Calculated properties

| formula | symmetry | method | electrical resistivity of a square nanowire 8 nm wide at 300 K (r2SCAN) [uOhm cm] |
|---|---|---|---|
| rhombohedral TiTa₂C₂ | #166 | DFT-r2SCAN | 41.6 |
| orthorhombic Ba₂PtRhN₂ | #47 | DFT-r2SCAN | 5.8 |
| orthorhombic YNiGa₄ | #63 | DFT-r2SCAN | 31.1 |
| rhombohedral Li₂SrCu₂As₂ | #166 | DFT-r2SCAN | 118.2 |
| orthorhombic Nb₃BN | #63 | DFT-r2SCAN | 30.1 |
| Sc4GeAs3 | Pm-3m | DFT-r2SCAN | 50.0 |
| Th2SiAs | P4/mmm | DFT-r2SCAN | 31.6 |
| ScRhPd4H4 | Cmmm | DFT-r2SCAN | 64.2 |